Compound & Space group & Case & Method & Calculated band gap [eV] & lab value \\
\hline
MgZnSn2O6 & R3 & - & HSE06 & 3.8 & - \\
α-cristobalite SiO2 & P41212 & +3.6% biaxial strain in the (001) plane & revPBE+D3(BJ) & 5.7 & unstrained SiO2 (amorphous, fused silica): band gap 9.0 eV (298 K) \\
Cr$_2$WMoN$_4$ & P3m1 & ordered P3m1 structure with 4% unlike-atom pairs & r2SCAN+rVV10 & 0.0 & - \\
SnGeSi2O8 & Immm & at 12 GPa & HSE06@PBE & 5.0 & - \\